Compound, Symmetry, Case, Method, Remark, Result
diamond-cubic Ge, Fd-3m, "vacancy of Ge next to interstitial H, at the measured lattice, charge 0, spin 1/2, about Cs symmetry", DD-PBE0 on HSE06 geometries, probably depends on the cell's size; sensitive to the k-mesh, net spin on all the Ge atoms 0.97 electrons; net spin on all the H atoms 0.03 electrons
Si₂CN₄ (silicon carbodiimide nitride), No. 41, Cu in an interstitial position (Cuᵢ), DD-RSH-CAM, a lower state may be missing; a further charge may be stable; this method missed its lab check, highest stable charge 2 e
the reactant complex of the gas-phase silylation ReCl5 + SiH2Cl2 → Re(SiHCl2)Cl4 + HCl, -, triplet, ωB97X-V, -, H-Cl distance (bond that the reaction forms) 3.28 Å; H-Cl Mayer bond order (bond that the reaction forms) 0.00
4H-SiC, P63mc, "Al on Si's site next to Cl on C's site, 4H polytype, charge -2, on the C site with 4 Si at 1.88 to 1.90 Å and the Si site with 4 C at 1.88 to 1.89 Å, atom: Al with 3 C at 1.92 to 1.93 Å and 1 Cl at 2.23 Å, part of the defect", r2SCAN ΔSCF, "such values missed their lab check, which had only other elements", core-level Al 2p binding-energy shift (relative to Al on Si's site at charge -1) 0.70 eV; initial-state part of the Al 2p shift (relative to Al on Si's site at charge -1) 0.69 eV; final-state (screening) part of the Al 2p shift (relative to Al on Si's site at charge -1) 0.01 eV
reaction Ir(EtCp)(cod)* → Ir(EtCp)* + cod* on Ir(100), -, "cod: 1,5-cyclooctadiene", RPBE//rev-vdW-DF2, this method puts whole depositions too far uphill, reaction energy (each species adsorbed separately) -2.75 eV
"near-interfacial V_O defect with one H atom added, a-ZrO₂ on a-Al₂O₃", -, "z = 5.2 Å into amorphous Al₂O₃, with z = 0 at interface 1", r2SCAN, one site in one model; a metastable level in HSE06; the glass itself may hold the carrier; includes a wider rearrangement of the stack; the same calculation in HSE06 missed its lab check, transition level above valence band of amorphous ZrO2 (+1/0) 3.87 eV
the aqueous cleavage of the Si-O bond of Si(CH3)2(OH)-OSi(OH)3 (a cluster model of a low-k organosilicate) by F⁻, -, "3 further explicit waters, etchant at 1 mol/L, associative path", ωB97M-V/C-PCM//B3LYP-D4, this method missed its lab check, "Gibbs energy of the reactant complex relative to the separated reactants (25 °C) -4.3 kJ/mol; Gibbs energy of the intermediate relative to the separated reactants (adduct, 25 °C) 42.7 kJ/mol; Gibbs energy of the second transition state relative to the separated reactants (Si-O breaks, 25 °C) 67.3 kJ/mol; Gibbs energy of the product complex relative to the separated reactants (25 °C) 23.4 kJ/mol"
reaction Cu(P(CH3)3)(acac)(g) + 7/4 O2(g) → Cu(s) + CH3C(O)CHCO(g) + P(CH3)3(g) + CO2(g) + 3/2 H2O(g), -, acac: acetylacetonate, ωB97M-V with measured sublimation enthalpies, this method missed its lab check, reaction enthalpy at 298 K -6.18 eV
diffusion of the pair of substitutional Ge and a vacancy on Ni sites along the Σ5 (310)[001] symmetric tilt grain boundary in CsCl-type NiAl, -, -, RPBE, not checked against measurements; a lower path may exist, migration barrier (along [001]) 1.06 eV
wurtzite GaN, P63mc, "Fe on Ga's site next to a vacancy of Ga, net spin 3 μB at charge +1 and 2 μB at charge 0", HSE06, "the spin is unsure; may be a broken-symmetry spin state; the carrier changes its orbital on the way; from an extrapolated curve; such barriers missed their lab check, and real ones can be far lower", classical capture barrier from the configuration-coordinate curves (hole capture at charge 0) 0.02 eV
bare Pt(111) surface, -, "O atom (in C5O5W; bonded to C; O-C 1.13 Å) of the adsorbed product of the step W(CO)6 → W(CO)5* + CO*, θ = 0.94 nm⁻²", PBEsol ΔSCF on r2SCAN+rVV10 geometries, "its lab check passed, but had no case like this; the program warned about the relaxation's electronic state; the product may have lower forms; a charge-transfer final state, so the main line may lie higher", "core-level O 1s binding energy (from the Fermi level, calibrated to one measured line) 532.65 eV"
saddle point for the gas-phase ZnH(C₂H₅) + H₂ → ZnH₂ + C₂H₆ protonolysis reaction, -, singlet pathway, ωB97X-D3(BJ), -, Zn-C distance (breaking bond) 2.17 Å; Zn-C Mayer bond order (breaking bond) 0.55; H-H distance (breaking bond) 1.09 Å; H-H Mayer bond order (breaking bond) 0.36; Zn-H distance (forming bond) 1.78 Å; Zn-H Mayer bond order (forming bond) 0.49
a-InGaZnO (In:Ga:Zn = 1:1:2), -, "O atom (neighbours Ga at 1.84 Å (which has 3 O), In at 2.09 Å (5 O), Zn at 2.16 Å (4 O), In at 2.39 Å (7 O); 2.54 Å from the defect) at an O vacancy holding one H (charge -1; as H on metal; the missing O was bonded to 1 In, 1 Ga and 1 Zn; nearest metals Ga at 1.7 Å, In at 2.2 Å, Zn at 2.4 Å, Zn at 3.1 Å and Zn at 3.2 Å)", LAK ΔSCF on r2SCAN geometries, "not checked against measurements; a learned potential made the glass; it may ionize in a larger cell; metals trap two of the electrons, and in HSE06 such forms are almost never as stable as charge +1; without the cell's charged background, about 0.2 eV higher per unit of positive charge", core-level O 1s binding-energy shift (relative to its element's mean in the defect-free film) -0.52 eV
α-cristobalite SiO2(101) with 4.9 single silanols per nm², -, "band of the Si-O stretch of OH bonded to Si (mixed with the bend of OH bonded to Si; motion of the slab's own bonds; 5 modes per cell) at the reacting site before the step O-SiMe3* + HfCl4 → O-HfCl3* + SiMe3Cl (earlier: SiMe3(NMe2) binds at O-H and loses NMe2 as HNMe2), 1.6 nm² cell", rev-vdW-DF2, such values missed their lab check in r2SCAN+rVV10, harmonic wavenumber (intensity-weighted mean) 895 cm-1
Si(110) surface with all other sites capped by H, -, "band of the Si-O stretch of OH bonded to Si (mixed with the bend of OH bonded to Si; motion of the slab's own bonds; one mode per cell) at the reacting site after the step H2O(g) → OH* + H* (at two bonded surface atoms (bare Si and bare Si)), cell area 1.3 nm²", rev-vdW-DF2, the product may have lower forms, harmonic wavenumber 775 cm-1
Ta₂C (ditantalum carbide), No. 164, "dissolved In, chemical potentials bounded by the elemental phases or spontaneous vacancy formation, competing compounds not considered", RPBE on r2SCAN geometries, the same calculation in r2SCAN missed its lab check, "equilibrium activation energy of diffusion by Ta vacancies, from its most stable site (Ta-rich) 8.04 eV; equilibrium activation energy of diffusion by Ta vacancies, from its most stable site (C-rich) 7.05 eV"
amorphous oxide of Ga and Zn in the atomic ratio 1:5, -, "O atom (bonded to 4 Zn; 3.87 Å from the defect) at interstitial H (charge +1; as a hydroxyl; nearest metals Zn at 2.4 Å, Ga at 2.5 Å, Zn at 2.6 Å, Ga at 2.6 Å and Zn at 2.8 Å)", LAK on r2SCAN geometries, such values missed their lab check; a learned potential made the glass, quadrupole coupling C_Q of ¹⁷O 4.08 MHz
TiO₂ (titania), No. 136, "rutile-type, (001)[010] shear, all other stress components relaxed", PBEsol, past the first instability in r2SCAN, true shear stress (at 33.2% shear strain) 3.89 GPa; true shear stress (at 35% shear strain) 6.09 GPa
monoclinic hafnium dioxide, No. 14, "Hf-site vacancy paired with a W dopant on a Hf site (V_Hf–W_Hf), overall spin moment 0 μB when the defect charge is -2, 1 μB when it is -3", HISS, -, mass-weighted displacement ΔQ between the charge states (-2/-3) 1.87 amu^½ Å; largest displacement of an atom between the charge states (-2/-3) 0.16 Å
a-Hf₀.₅Zr₀.₅O₂/a-SiO₂ interface with a nearby oxygen vacancy, -, "z = 0.3 Å into amorphous Hf₀.₅Zr₀.₅O₂, with z = 0 at interface 1", r2SCAN, one site in one model; a lower structure may be missing; the same calculation in HSE06 missed its lab check, transition level above valence band of amorphous Hf0.5Zr0.5O2 (+2/0) 2.49 eV
zinc-blende ZnS, No. 216, "Cr dopant on a Zn site (Cr_Zn), overall spin moment 4 μB when the defect charge is 0, 5 μB when it is -1", HISS, such values missed their lab check, emission width at 0 K (electron capture at charge 0) 0.21 eV; emission width at 0 K (hole capture at charge -1) 0.21 eV
"lutetium-doped Hf₀.₅Zr₀.₅O₂ in the polar Pca2_1 phase, Lu on 6.25% of cation sites with compensating V_O on 1.56% of O sites", -, "(001) thin film, in-plane biaxial strain 0%, one Hf₁₅Zr₁₅Lu₂O₆₃ quasirandom supercell, homogeneous ferroelectric switching along the polar/spacer layer-exchange path", LDA, not checked against measurements, "switching barrier 48.1 meV per formula unit; energy of the reversed state relative to the start, with the dopants left in place 15.9 meV per formula unit; spontaneous polarization (half the charge switched along c) 51.8 μC/cm²"
oxidative addition Ir(acac)(CO)₂ (g) + GeH₄ (g) → IrH(GeH₃)(acac)(CO)₂ (g), -, acac: acetylacetonate, PW6B95-D3(BJ)//ωB97X-D3(BJ), the same calculation in ωB97M-V missed its lab check on transition metals' reaction enthalpies, reaction enthalpy at 298 K -21.4 kJ/mol
amorphous oxide of In and Zn in the atomic ratio 1:2, -, "Zn atom (with a share of the trapped electrons; neighbours O at 1.97, 2.01 and 2.43 Å; nearest metal Zn at 2.43 Å; 1.48 Å from the defect) at an O vacancy (charge 0; the missing O was bonded to 1 In and 3 Zn; nearest metals Zn at 1.5 Å, Zn at 1.7 Å, Zn at 1.8 Å, In at 2.8 Å and In at 2.9 Å)", r2SCAN ΔSCF, not checked against measurements; a learned potential made the glass, core-level Zn 2p binding-energy shift (relative to its element's mean in the defect-free film) 0.65 eV
"freestanding (111)-oriented ZrO₂ thin film 6 cation layers thick, cut from the ferroelectric orthorhombic Pca2_1 phase", -, "polar axis c, with 1 × (OH⁻ added on the positive face and H⁺ added on the negative face), doped with 1 Ti for Zr per 46 Å² cell, dopants in the outermost cation layer at the polarization's negative face", one-shot HSE06 on r2SCAN+rVV10 orbitals and geometries, the same calculation in r2SCAN+rVV10 missed its lab check, segregation energy from the film's middle (negative if favorable) -0.230 eV per Ti
reaction Rh(acac)(cod)* + O* → Rh(cyclo[CH2CH2CHCHCH2CHCHCH])(acac)* + OH* on Rh(211), -, "acac: acetylacetonate, cod: 1,5-cyclooctadiene", r2SCAN+rVV10//rev-vdW-DF2, "this method puts whole depositions too far uphill; an adsorbate's ring lies on the surface, and has nearly left its metal; the slab's lower magnetic state isn't used", reaction energy (each species adsorbed separately) -0.95 eV
Zn₂SnO₄ (P₄₁₂₂) doped to 3.1×10²¹ cm⁻³ with Ti on the Zn sublattice (12.5% of sites), -, "periodic dopant array (neutral), site among 6 O, lattice not relaxed for doping (undoped r2SCAN)", r2SCAN, not checked against measurements, mean linear lattice strain if the cell were freed 0.652 %; lattice strain along c if the cell were freed 0.415 %; lattice strain perpendicular to c if the cell were freed 0.771 %; linear lattice strain per dopant density 2.11 Å³; computed change in the band gap from the dopants' lattice strain alone -0.074 eV
"Y-V co-doped m-HfO₂ (P21/c), 6.25 cat% Y and 6.25 cat% V", -, "zero stress, one Hf₂₈Y₂V₂O₆₄ special quasirandom structure (SQS)", r2SCAN+rVV10, -, mean Bader charge of Y 2.24 e; mean Bader charge of Hf 2.72 e; mean Bader charge of V 2.36 e; mean Bader charge of O -1.33 e
wurtzite aluminium nitride, -, "Sc dopant on an Al site paired with a B dopant on an Al site (Sc_Al–B_Al), charge -1, spin 1/2, about C1 symmetry, nucleus: Al with 4 N at 1.88 to 1.90 Å, 5.31 Å from the atom with the most spin", PBEsol on HSE06 geometries, the isotropic part lacks core polarization, isotropic ²⁷Al hyperfine coupling a 61.9 MHz; axial ²⁷Al hyperfine coupling b (A∥ = a + 2b) 1.65 MHz
non-crystalline In₂O₃, -, "one H2O molecule, min.-energy site, 1 cell, d(center–nearest atom) = 2.03 Å in pristine glass, min. contact d(H···O) = 1.31 Å", r2SCAN+rVV10, "not checked against measurements; a learned potential made the glass; bonds of the glass change; for the intact gas, which may also react with the glass; the energy may include a settling of the glass", "solution energy (from the free gas, negative if bound) -0.16 eV; zero-point correction to the solution energy 0.07 eV"
hafnon (hafnium orthosilicate), -, "Y dopant on a Hf site paired with a B dopant on a Si site (Y_Hf–B_Si), defect charge of 0", r2SCAN, -, Bader charge of O (one atom 1.0 Å from the defect's centre) -0.80 e; Bader charge of O (mean over 2 atoms 2.3 Å from the defect's centre) -1.50 e; Bader charge of O (one atom 2.5 Å from the defect's centre) -0.81 e; Bader charge of O (mean over 2 atoms 2.6 Å from the defect's centre) -1.47 e; Bader charge of Si (one atom 2.6 Å from the defect's centre) 3.19 e; Bader charge of O (one atom 2.9 Å from the defect's centre) -1.50 e
InAl3As4, P-43m, "Ir on Al's site, an ordered alloy", r2SCAN with HSE06 band edges, -, lowest stable charge -2 e